Simulation summary

SiH2Br2(ads) → SiHBr2(ads) + H(ads) on hexagonal MoSi2(10-11) (Si termination) / rev-vdW-DF2 (remark: the saddle is mainly another motion than the bond's breaking; further bonds break past the saddle) / silicon-hydrogen distance in the activated complex (bond being broken) 1.51 Å / abs(ν_imag) at the TS, rigid slab 17 cm⁻¹ / transition-state net Bader charge of the adsorbate -0.04 e / zero-point vibrational energy correction to the forward reaction barrier -0.03 eV